{"formula": "N dangling bond (backed by three Ga) with S in place of the N near the interface of SiO2 on the polar faces of GaN", "case": "1.0 Å into the GaN from interface 2, the N face, (000-1), of GaN against SiO2", "xc": "HSE06", "remark": "one site in one model", "total spin magnetic moment (q = +1) [μB]": 1, "S–Ga bond length, the shortest bond of the S atom, in charge state +1 [Å]": 2.271, "Q(S) from IAO analysis, charge state +1 [e]": 0.04, "largest atomic Hirshfeld spin population, on S, charge state +1 [μB]": 0.39}
{"formula": "W vacancy in free-standing monolayer 2H-WSe2 under 4% biaxial tensile strain", "xc": "HSE06", "remark": "such sites, shapes and spins missed their lab check", "total magnetic moment (spin only) in charge state 0 [μB]": 0.0, "total magnetic moment (spin only) in charge state -1 [μB]": 1}
{"formula": "Al on Ga's site with added F near the interface of amorphous Al2O3 on amorphous InGaZnO4", "case": "2.2 Å into the amorphous InGaZnO4 from interface 1", "xc": "HSE06", "remark": "one site in one model", "total spin magnetic moment (q = -1) [μB]": 0.00}
{"formula": "one O atom on free-standing monolayer h-BN with a single N vacancy", "case": "the relaxed defect's two sides differ, and one is called the upper, where it lands from above", "xc": "HSE06-D3(BJ) on r2SCAN+rVV10 geometries", "M_tot (spin) [μB]": 1, "computed band gap at Γ for a periodic sheet of 71 atoms [eV]": 2.00}
{"formula": "C dangling bond (backed by three Si, a C adatom on the hollow site) near the interface of SiO2 on the polar faces of 4H-SiC (model 3)", "case": "0.4 Å into the amorphous SiO2 from interface 1, the Si face, (0001), of 4H-SiC against SiO2", "xc": "HSE06", "remark": "one site in one model", "total spin magnetic moment (q = -1) [μB]": 0.00, "C–Si bond length, the shortest bond of the C atom, in charge state -1 [Å]": 1.877, "Q(C) from IAO analysis, charge state -1 [e]": -1.00}
{"formula": "an adatom of Sc on free-standing monolayer 2H-WS2", "xc": "HSE06", "remark": "such sites, shapes and spins missed their lab check", "total magnetic moment (spin only) in charge state +2 [μB]": 1, "shortest Sc–S interatomic distance at charge +2 [Å]": 2.50, "vertical height of Sc above the outermost atomic layer of the monolayer, charge state +2 [Å]": 1.70, "Bader net charge on scandium in charge state +2 [e]": 1.54, "total magnetic moment (spin only) in charge state +1 [μB]": 2, "shortest Sc–S interatomic distance at charge +1 [Å]": 2.52}
{"formula": "O vacancy defect near the interface of an amorphous Al2O3 film with a β-Ga2O3(-201) substrate", "case": "1.0 Å into the amorphous Al2O3 from interface 2, at a site bonded to 3 Al", "xc": "HSE06", "remark": "one site in one model", "total spin magnetic moment (q = 0) [μB]": 0.00, "nearest Al–Al spacing across the vacancy for q = 0 [Å]": 2.65}
{"formula": "O vacancy with added Cl near the amorphous SiO2/amorphous InGaZnO4 interface (model 2)", "case": "0.5 Å into the amorphous InGaZnO4 from interface 2", "xc": "HSE06", "remark": "one site in one model", "total spin magnetic moment (q = +1) [μB]": 0.00, "Cl–In bond length, the shortest bond of the Cl atom, in charge state +1 [Å]": 2.535, "Q(Cl) from IAO analysis, charge state +1 [e]": -0.19}
{"formula": "an adatom of Na on free-standing monolayer 2H-MoS2", "xc": "HSE06", "remark": "such sites, shapes and spins missed their lab check", "total magnetic moment (spin only) in charge state +1 [μB]": 0.0, "shortest Na–S interatomic distance at charge +1 [Å]": 2.84, "vertical height of Na above the outermost atomic layer of the monolayer, charge state +1 [Å]": 2.17, "Bader net charge on sodium in charge state +1 [e]": 0.92}
{"formula": "V_Si near the SiO2/Si(001) interface, model 3", "case": "3.3 Å into the Si from interface 2, at a site bonded to 4 Si", "xc": "HSE06", "remark": "one site in one model; the defect moves or rebonds away from this site", "total spin magnetic moment (q = 0) [μB]": 0.00, "nearest Si–Si spacing across the vacancy for q = 0 [Å]": 2.48}
{"formula": "interstitial hydrogen close to the interface between Al2O3 and GaN(0001)", "case": "3.7 Å into the amorphous Al2O3 from interface 1, the Ga face, (0001), of GaN against Al2O3, bonded to 1 O at charge +1, bonded to 1 Al at charge -1", "xc": "HSE06", "remark": "one site in one model; its depth differs with its charge", "total spin magnetic moment (q = +1) [μB]": 0.00, "H–O bond length, the shortest bond of the H atom, in charge state +1 [Å]": 0.968, "Q(H) from IAO analysis, charge state +1 [e]": 0.41}
{"formula": "an O vacancy near the interface of amorphous Al2O3 on amorphous InGa3Zn2O8", "case": "4.0 Å into the amorphous Al2O3 from interface 2, at a site bonded to 3 Al", "xc": "HSE06", "remark": "one site in one model; the defect moves or rebonds away from this site", "total spin magnetic moment (q = +2) [μB]": 0.00, "nearest Al–Al spacing across the vacancy for q = +2 [Å]": 3.03}
{"formula": "O vacancy near the interface of HfO2/SiO2 on Si(001)", "case": "2.6 Å into the amorphous SiO2 from interface 3, the second interface of SiO2 with HfO2, at a site bonded to 1 Hf + 1 Si", "xc": "HSE06", "remark": "one site in one model", "total spin magnetic moment (q = +2) [μB]": 0.00, "minimum Si-Hf distance across the vacancy (q = +2) [Å]": 4.92}
{"formula": "Si dangling bond (backed by two Ge and one Si) with Al in place of the Si near the interface of HfO2/SiO2 on Si0.75Ge0.25(001) strained to Si", "case": "0.6 Å into the Si0.75Ge0.25 from interface 4, the lower (001) face of Si0.75Ge0.25 against SiO2", "xc": "HSE06", "remark": "one site in one model", "total spin magnetic moment (q = 0) [μB]": 0.00, "Al–Ge bond length, the shortest bond of the Al atom, in charge state 0 [Å]": 2.39, "Q(Al) from IAO analysis, charge state 0 [e]": 0.28}
{"formula": "one Si atom on free-standing graphene with a divacancy", "case": "at the transition state for passing through", "xc": "r2SCAN+rVV10", "M_tot (spin) [μB]": 0.00}
{"formula": "an adatom of Sb on free-standing monolayer 1T-HfSe2", "xc": "HSE06", "remark": "such sites, shapes and spins missed their lab check", "total magnetic moment (spin only) in charge state -1 [μB]": 0.0, "shortest Sb–Se interatomic distance at charge -1 [Å]": 2.58, "vertical height of Sb above the outermost atomic layer of the monolayer, charge state -1 [Å]": 1.16, "Bader net charge on antimony in charge state -1 [e]": -0.01}